First-principles data

Within r2SCAN+rVV10, TlLiO (Pmmn, no. 59) is found to have an energy above the convex hull of 20 meV per atom, a cohesive energy E_c of 3.60 eV atom⁻¹, a calculated density of 7.74 g cm⁻³ and a formation enthalpy with spin-orbit coupling of -1.290 eV atom⁻¹. F on O's site in LiGaSi2O6 (C2/c) (site 8f at 0.13 0.26 0.67) was studied in r2SCAN with HSE06 band edges (remark: The perfect crystal gains by a distortion that a defect or a carrier set off in another calculation, so it is probably unstable at 0 K, and these numbers are for the undistorted form), where its PL FWHM (300 K, hole capture, initial charge 0) equals 0.91 eV. Within r2SCAN+U+rVV10, Ti₃ICl₇ (Cm, no. 8) is found to have a work function difference ΔΦ between the two faces of the monolayer of 0.38 eV, a single-layer total magnetization of 2 μB per formula unit, a single-layer thickness (outermost atoms, center to center) of 3.43 Å, a strain ε of the layer when freed from the bulk of 0.2 %, a basal spacing of the crystal of 6.29 Å and a min. interlayer contact length of 3.63 Å. The neutral v(O) defect in ordered Zr₀.₇₅Ti₀.₂₅O₂ (I4̄2m, no. 121) (site 8i at 0.22 0.22 0.41, O-rich) was studied in r2SCAN, where its formation energy equals 5.91 eV. CuSr₂ (C2/m, no. 12) was studied in r2SCAN+rVV10, where its atomic volume equals 37.8 Å3/atom. Within HSE06, the Hᵢ-Cᵢ complex in 4H-silicon carbide is found to have a (1+/0) thermodynamic transition level above the valence band edge of 1.35 eV, a donor ionization energy (1+/0) of 1.79 eV, an acceptor ionization energy (0/1-) of 2.66 eV and a (0/1-) thermodynamic transition level below the conduction band edge of 0.48 eV. The Nb(Mo) defect in orthorhombic aluminum molybdate (site 8d at 0.15 0.1 0.38) was studied in DD-RSH-CAM, where its acceptor ionization energy (0/1-) equals 3.05 eV and its (0/1-) thermodynamic transition level below the conduction band edge equals 4.42 eV. Within r2SCAN with HSE06 band edges, the Mg(Si) defect in magnesium orthosilicate (Cmc2₁, no. 36) (remark: further charges may be stable) is found to have an emission linewidth at 300 K for electron capture by the -1 charge state of 0.78 eV.